[PBEsol ΔSCF on r²SCAN+rVV10 geometries] hydroxylated monoclinic HfO2(001) surface (7.6 bridging OH/nm²), Cl atom (in Cl4Ta; bonded to Ta; accepting an H bond from O) of the adsorbed product of the step O-H* + TaCl5 → O-TaCl4* + HCl, 0.95 nm⁻² coverage (remark: its lab check passed, but had no case like this; the product may have lower forms): Cl 2p3/2 BE (vs. E_vac of the adsorbate-free surface, one-point calibration to experiment) = 203.23 eV
[r²SCAN ΔSCF on r²SCAN+rVV10 geometries] uncovered (111) face of iridium, Cl atom (bonded to 3 Ir of the surface) of reacted BCl3 (split into BCl2 (on Ir) and Cl (on Ir)), 0.98 nm⁻² coverage (remark: its lab check passed, but had no case like this; other products may be lower): binding energy of the Cl 2p3/2 photoemission line (zero at the Fermi level, calibrated using one measured line) = 198.74 eV